Calculated properties

DFT (r2SCAN) gives scandium aluminate perovskite a formation energy of -3.57 eV/atom.
DFT (r2SCAN) predicts that the (1 0 0) face of monoclinic CdCu2GeS2Te2 [C2, No. 5] has an ionization energy of 4.89 eV.
r2SCAN+U, quasi-harmonic to first order predicts that olivine-type lithium nickel phosphate has a mean linear thermal expansion at 300 K by r2SCAN+U of 13.4 10⁻⁶/K, a mean linear thermal expansion from 300 to 1000 K by r2SCAN+U of 15.5 10⁻⁶/K, a mean Grüneisen parameter at 300 K by r2SCAN+U of 1.50 and a thermal pressure coefficient at 300 K by r2SCAN+U of 4.25 MPa/K.
hybrid DFT (HSE06) predicts that monoclinic Cu2SSe3SiZn [Cm, No. 8] has a calculated band gap of 1.79 eV.